Simulation summary

With HSE06 hybrid DFT, we obtain for the Mg-As pair (Mg_Si–As_Si) in low quartz (silica) (in its lowest form at each charge) (remark: the supercell may bias an open shell's anisotropy; not checked against measurements) a change in formation energy at a hydrostatic volume change of -1.5% (charge 0) of 66 meV, a change in formation energy at a hydrostatic volume change of +1.5% (charge 0) of -63 meV, a change in formation energy at -2% biaxial strain in the (001) plane (charge 0) of 216 meV, a change in formation energy at +2% biaxial strain in the (001) plane (charge 0) of -228 meV, a change in formation energy at -1% strain under uniaxial stress along [100] in the most favourable orientation (charge 0) of -11 meV and a change in formation energy at +1% strain under uniaxial stress along [100] in the most favourable orientation (charge 0) of -103 meV. Calculations on the reaction P-O + H2S → P-SH + H-O of one molecule with one P-O bond in glassy phosphosilicate network of composition Si32P4O74 with 0.125 P atoms per Si (at one 1.55 Å bond picked as typical, with the attacked P bonded to 4 O, and the leaving O to 1 P and 1 Si at an angle of 152° to the bond) with r2SCAN+rVV10 (remark: the glass is a bond-switching model; the highest of 2 saddles; a higher saddle may lie on the way) yield a computed gap of the cell at Γ (at the transition state) of 5.28 eV. Calculations on an ordered monolayer of the carboxylic acid C11H5F17O2 (R-COOH → RCOO* + ½ H2, R = 1H,1H,2H,2H-perfluorodecyl) on bare WC(0001), ending in W (2.73 molecules per nm², 1 per cell) with rev-vdW-DF2 (remark: not checked against measurements; a carboxylate has bent over, and binds through its carbon too) yield a reaction energy per molecule (from the uncoated surface and the gas, negative if favourable) of -2.47 eV and a reaction energy per area (from the uncoated surface and the gas, negative if favourable) of -6.7 eV/nm². With PBEsol on HSE06 geometries, we obtain for C on Si's site next to Cl on C's site in 4H-SiC (P63mc) (4H polytype, charge 0, spin 1/2, on the hexagonal site of C and the quasi-cubic site of Si, about Cs symmetry, nucleus: C with 4 Si at 1.88 to 1.89 Å, 4.4 Å from the atom with the most spin) an isotropic ¹³C hyperfine coupling a of 27.1 MHz, an axial ¹³C hyperfine coupling b (A∥ = a + 2b) of 1.32 MHz and a net spin on the atom (in its Voronoi cell) of 0.016 electrons. With HSE06 ΔSCF on r2SCAN geometries, we obtain for B on Si's site next to F on O's site in HfSiO4 (I41/amd) (charge 0, atom: Hf with 7 O at 2.09 to 2.30 Å and 1 F at 2.21 Å, 2.2 Å from the defect) (remark: such values missed their lab check, which had only other elements; the frozen core may make Hf's shifts 10 to 20% too large) a core-level Hf 4f binding-energy shift (relative to the perfect crystal) of 0.23 eV. With r2SCAN meta-GGA, we obtain for Ru_Si substitutional defect at the coincidence-site interface of tetragonal-phase WSi2(110) and Ti-terminated TiN(111) (one solute atom per 0.71 nm², matched at 4:9 surface cells, rotated by 0.2°, TiN strained by 1.2% and 0.4%) (remark: this method missed its lab check; an idealized interface, with no sites tried inside the TiN; the conductor would break within itself first) a Rice-Wang change in the work of separation per solute atom (negative if embrittling) (solute on the TiN fracture surface) of 0.85 eV and a change in the work of separation per area (solute on the TiN fracture surface) of 0.19 J/m². Calculations on strontium and molybdenum co-doped HfO2, antipolar orthorhombic phase (Pbca), at 3.12% and 3.12% of cation sites, respectively (stress-free, one quasi-random Hf30SrMoO64 cell) with r2SCAN+rVV10 yield an effective coordination number of O of 3.4 and a mean bond length of O of 2.124 Å. Calculations on interstitial O paired with Mn substituting for Al in aluminum (Al) (Fm-3m) (108-site supercell) with RPBE on rescaled r2SCAN geometries (remark: not checked against measurements; may not be converged with the k-mesh) yield a binding energy (of the most stable configuration found, positive if they attract) of 0.026 eV.